Simulation summary

Formula, Case, Functional, Remark, Log10 of the uptake rate on TiN(100) over that on SiO2 (150 °C)
pristine TiN(100) against an amorphous SiO2 surface carrying 4.1 OH groups per nm², "initial uptake of tricarbonyl(trimethylenemethane)ruthenium after the inhibitor butanal (100 Pa; a layer with a one-molecule gap in each cell wherever it stays), partial pressure of the precursor: 10 Pa", transition-state theory on r²SCAN+rVV10 (no better than guessing on published processes), "this method missed its lab check on sticking probabilities; first steps on ideal surfaces, not a film's selectivity; one patch of a glass that a learned potential made; the reference surface relaxed to a lower form; the slab has a lower form; this approach missed its lab check on selectivity; uptake on TiN(100) is rough", -20.0